DFT results

| crystal | symmetry | system | theory | result |
|---|---|---|---|---|
| triclinic Ga3 Nb10 Sn3 | P1 | neutral Nb vacancy defect (Vac_Nb) (site 5 of 6), 32-atom supercell | optB88-vdW | density of electronic states g(E) within roughly 0.4 eV on either side of the Fermi level 0.661 states/eV per atom |
| Ir3Rh15Al17Ga | Cm | - | DFT-PBEsol | density of electronic states g(E) within roughly 0.4 eV on either side of the Fermi level 0.349 states/eV per atom |
| LaPt5Sb | P-1 | - | DFT-r2SCAN | density of electronic states g(E) within roughly 0.4 eV on either side of the Fermi level 0.510 states/eV per atom |
| trigonal Ga1 Ni1 Ta1 | P31m | Ge-on-Ga substitution (Ge_Ga), substituted fraction x = 1/9 | HISS | density of electronic states g(E) within roughly 0.4 eV on either side of the Fermi level 0.323 states/eV per atom |
| A15 chromium | - | substitutional Si (Si_Cr) (14-fold site), substituted fraction x = 1/32 | r²SCAN+rVV10 | density of electronic states g(E) within roughly 0.4 eV on either side of the Fermi level 0.722 states/eV per atom |
| monoclinic Pt4 W1 | C2/m | Ni-on-Pt substitution (Ni_Pt), substituted fraction x = 1/24 | DFT-r2SCAN | density of electronic states g(E) within roughly 0.4 eV on either side of the Fermi level 0.807 states/eV per atom |
| NaCl-type scandium monosulfide | - | Bi-on-Sc substitution (Bi_Sc), substituted fraction x = 1/27 | DFT-r2SCAN | density of electronic states g(E) within roughly 0.4 eV on either side of the Fermi level 0.437 states/eV per atom |
| AlB2-type MgB2 | P6/mmm | Zr substituting for Mg, 6.25% Zr | N12 | density of electronic states g(E) within roughly 0.4 eV on either side of the Fermi level 0.207 states/eV per atom |
| tetragonal Al2 Fe1 Mg1 Rh4 | P4/mmm | Si-on-Al substitution (Si_Al) (site 1 of 2), substituted fraction x = 1/8 | DFT-PBEsol | density of electronic states g(E) within roughly 0.4 eV on either side of the Fermi level 0.392 states/eV per atom; spin polarisation in the vicinity of the Fermi level -41.77 %; net magnetic moment of the simulation cell (spin only) 17.47 μB; highest spin magnetic moment among all atomic sites 3.200 μB |
| trigonal Hf1 Mg2 Pt3 | P-3m1 | - | DFT-PBEsol | density of electronic states g(E) within roughly 0.4 eV on either side of the Fermi level 0.460 states/eV per atom |
| orthorhombic Al1 Au1 Ta2 | Immm | Li-on-Au substitution (Li_Au), substituted fraction x = 1/9 | DFT-HSE06 | density of electronic states g(E) within roughly 0.4 eV on either side of the Fermi level 0.438 states/eV per atom |
| hexagonal Hf3 In1 Zr3 | P6_3/m | neutral antisite Hf on the In sublattice (Hf_In), 28-atom supercell | r²SCAN+SOC | density of electronic states g(E) within roughly 0.4 eV on either side of the Fermi level 0.921 states/eV per atom |
| monoclinic Cu2 Mn1 O5 | C2/m | neutral antisite Mn on the Cu sublattice (Mn_Cu) (4-fold site), 32-atom supercell | vdW-DF2 | density of electronic states g(E) within roughly 0.4 eV on either side of the Fermi level 0.476 states/eV per atom; spin polarisation in the vicinity of the Fermi level 34.31 %; net magnetic moment of the simulation cell (spin only) 3.566 μB; highest spin magnetic moment among all atomic sites 2.646 μB |
| orthorhombic Ag1 Nb1 Se3 | Cmcm | - | SG4 | density of electronic states g(E) within roughly 0.4 eV on either side of the Fermi level 0.180 states/eV per atom |
| Ba2NiP | R3m | neutral Ni-on-P antisite, 28-atom cell | DFT-r2SCAN | density of electronic states g(E) within roughly 0.4 eV on either side of the Fermi level 0.632 states/eV per atom |
| tetragonal Al1 In2 Zr1 | I4/mmm | neutral antisite Zr on the In sublattice (Zr_In), 36-atom supercell | DFT-r2SCAN | density of electronic states g(E) within roughly 0.4 eV on either side of the Fermi level 0.364 states/eV per atom |
| V3Cr5 | P4/mmm | neutral Cr vacancy (next to 8 V), 32-atom cell | HSE12s | density of electronic states g(E) within roughly 0.4 eV on either side of the Fermi level 0.572 states/eV per atom |
| Cr3Si-type V3Ni | - | - | DFT-HSE06 | density of electronic states g(E) within roughly 0.4 eV on either side of the Fermi level 0.825 states/eV per atom |
| monoclinic C2 Hf1 N2 Ti3 | C2/m | - | DFT-HSE06 | density of electronic states g(E) within roughly 0.4 eV on either side of the Fermi level 0.270 states/eV per atom |
| trigonal C3 Nb2 Ta4 | P3m1 | neutral B interstitial (B_i), 36-atom supercell | revTPSS | density of electronic states g(E) within roughly 0.4 eV on either side of the Fermi level 0.333 states/eV per atom |
| Cu2HgSnS2Te2 | C2 | neutral Hg vacancy, 32-atom cell | DFT-r2SCAN | density of electronic states g(E) within roughly 0.4 eV on either side of the Fermi level 0.407 states/eV per atom |
| HfZrCGe | P-6m2 | neutral Zr vacancy, 32-atom cell | DFT (LDA) | density of electronic states g(E) within roughly 0.4 eV on either side of the Fermi level 0.318 states/eV per atom |
| trigonal Al3 Cr1 Ge2 Hf3 | P31m | neutral Al vacancy defect (Vac_Al), 27-atom supercell | AM05 | density of electronic states g(E) within roughly 0.4 eV on either side of the Fermi level 0.589 states/eV per atom; spin polarisation in the vicinity of the Fermi level -15.58 %; net magnetic moment of the simulation cell (spin only) 1.831 μB; highest spin magnetic moment among all atomic sites 1.068 μB |
| trigonal Ru1 Te2 Zr6 | P31m | Cl-on-Te substitution (Cl_Te), substituted fraction x = 1/6 | rev-vdW-DF2 | density of electronic states g(E) within roughly 0.4 eV on either side of the Fermi level 0.851 states/eV per atom |